First-principles data

crystal & case & method & shortest bond from adsorbate Cl to surface Cu [Å] \\
\hline
AlMe2Cl adsorbed on bare Cu(111) & coverage 1.14 per nm², intact & rev-vdW-DF2 & 2.41 \\